{"compound": "alpha-BiBO", "space_group": "C2", "method": "r²SCAN", "energy of formation [eV per atom]": -2.29}
{"compound": "cubic Ga3TeS3", "space_group": "I-43m", "method": "r²SCAN", "volume [Å³ per atom]": 20.4}
{"compound": "monoclinic Zn15PtO16", "space_group": "Cm", "system": "spin-unpolarized", "method": "r2SCANh", "energy of formation [eV per atom]": -1.49}
{"compound": "In2TeS4", "space_group": "I4/m", "method": "r²SCAN", "energy of formation [eV per atom]": -0.50}